{"formula": "Mg5S3SeTe", "sg": "Imm2", "case": "at 2 GPa", "xc": "DFT (r2SCAN)", "lattice constant a [Å]": 4.134, "lattice constant b [Å]": 4.134, "lattice constant c [Å]": 28.61, "density [g/cm³]": 2.881, "mean distance to the nearest neighbour [Å]": 2.483, "shortest distance from Te to its first shell of neighbours [Å]": 2.706}
{"formula": "Al3InSb4", "sg": "Cm", "xc": "DFT (r2SCAN)", "lattice constant a [Å]": 14.70, "lattice constant b [Å]": 4.434, "lattice constant c [Å]": 7.675, "density [g/cm³]": 4.605, "mean distance to the nearest neighbour [Å]": 2.686, "β of the conventional cell [°]": 100.0}
{"formula": "CoRhTa", "sg": "P6_3/mmc", "xc": "DFT (r2SCAN)", "lattice constant a [Å]": 4.230, "lattice constant c [Å]": 5.286, "density [g/cm³]": 13.90, "mean distance to the nearest neighbour [Å]": 2.509}
{"formula": "InRu2Ta", "sg": "P4/mmm", "xc": "DFT (r2SCAN)", "lattice constant a [Å]": 3.184, "lattice constant c [Å]": 6.347, "density [g/cm³]": 12.85, "mean distance to the nearest neighbour [Å]": 2.725, "mean distance from Ta to its 8 nearest neighbours [Å]": 2.694}